Task: estimate the r2SCAN+rVV10 result for yellow-phase CsI3Pb.
Answer: mass density 5.39 g/cm³, decomposition energy ΔEd (compound minus competing phases) -22 meV per atom and cohesive energy 2.84 eV atom⁻¹

Task: estimate the r²SCAN result for monoclinic Cu2O4Tl (space group C2/c, monoclinic).
Answer: mass density 8.58 g/cm³, decomposition energy ΔEd (compound minus competing phases) -22 meV per atom and cohesive energy 3.78 eV atom⁻¹